Ag4CuAl5 in P-6m2 (+2.25% [11-20]/[0001] shear strain) was studied in LDA, where its density of states N(E) averaged over approximately E_F ± 0.2 eV equals 0.265 states/eV per atom, its strain energy equals 1.049 meV/atom and its tangential stress equals 0.934 GPa.